First-principles data

C₂₀S₂F₁₄ (No. 12) by r²SCAN+rVV10 shifted to the HSE06 gap → static refractive index n(0) 1.91, electronic part of the relative permittivity (εel) 3.64, refractive index at 589 nm 2.04, zero-frequency electronic birefringence Δn(0) 0.679, optical anisotropy Δn (589 nm) 0.857, threshold energy for direct absorption of 1 per micrometer 2.71 eV
Sr₁₄Nb₆O₂₉ (No. 1) by r²SCAN shifted to the HSE06 gap → static refractive index n(0) 1.92, electronic part of the relative permittivity (εel) 3.69, refractive index at 589 nm 1.96, zero-frequency electronic birefringence Δn(0) 0.017, optical anisotropy Δn (589 nm) 0.019, νd 34
C₁₆H₁₂Br₂CuN₄ (No. 2) by r²SCAN+rVV10 shifted to the HSE06 gap → static refractive index n(0) 1.89, electronic part of the relative permittivity (εel) 3.57, refractive index at 589 nm 1.96, zero-frequency electronic birefringence Δn(0) 0.443, optical anisotropy Δn (589 nm) 0.497, νd 14
Gd₂Ge₂O₇ (gadolinium pyrogermanate) (No. 2) by r²SCAN shifted to the HSE06 gap → static refractive index n(0) 1.87, electronic part of the relative permittivity (εel) 3.49, refractive index at 589 nm 1.90, zero-frequency electronic birefringence Δn(0) 0.024, optical anisotropy Δn (589 nm) 0.025, νd 49 [measured: Gd2Ge2O7 (phase not stated): refractive index 1.922]
NaRuH₂Cl₈ (No. 12) by r²SCAN+rVV10 shifted to the HSE06 gap → static refractive index n(0) 2.15, electronic part of the relative permittivity (εel) 4.61, refractive index at 589 nm 2.86, zero-frequency electronic birefringence Δn(0) 0.122, optical anisotropy Δn (589 nm) 0.571, threshold energy for direct absorption of 1 per micrometer 1.76 eV
Tl₂PbOsO₆ (No. 148) by r²SCAN shifted to the HSE06 gap → static refractive index n(0) 3.79, electronic part of the relative permittivity (εel) 14.4, refractive index at 589 nm 2.52, zero-frequency electronic birefringence Δn(0) 0.085, optical anisotropy Δn (589 nm) 0.033, threshold energy for direct absorption of 1 per micrometer 0.92 eV
CoPO₄ (cobalt(III) phosphate) (No. 4) by r²SCAN+U shifted to the HSE06 gap → static refractive index n(0) 1.76, electronic part of the relative permittivity (εel) 3.10, refractive index at 589 nm 1.87, zero-frequency electronic birefringence Δn(0) 0.060, optical anisotropy Δn (589 nm) 0.091, νd 7.0
Cs₂Ce₂PaSe₆ (No. 12) by r²SCAN+rVV10 shifted to the HSE06 gap → static refractive index n(0) 2.15, electronic part of the relative permittivity (εel) 4.64, refractive index at 589 nm 2.35, zero-frequency electronic birefringence Δn(0) 0.152, optical anisotropy Δn (589 nm) 0.312, threshold energy for direct absorption of 1 per micrometer 2.15 eV